Calculated properties

| Compound | System | Functional | Remark | Result |
|---|---|---|---|---|
| 4H-silicon carbide | gallium substitutional on silicon next to a vanadium substitutional on silicon, most stable geometry for each charge state | r²SCAN | not checked against measurements | transition level ε(0/-1) measured from the VBM 1.45 eV; dε(0/-1)/dP, referenced to the VBM 12 meV/GPa; pressure coefficient of EC − ε(0/-1) -10 meV/GPa |
| HF-modified GaN(0001) (1.9 HF adsorbed per nm², top Ga initially 75% OH-capped and 25% H2O-capped) | periodic surface cell, 1.05 nm² in area | r2SCAN+rVV10 | a rebuilt layer, which a real surface needn't reach; from a provisional projection; the polar slab has an unscreened field; the starting surface has a lower form | average H–N ICOHP of added H bonded to 1 N -9.26 eV; ICOBI bond index of the H–N bonds, averaged over added H with N coordination number 1 0.85 |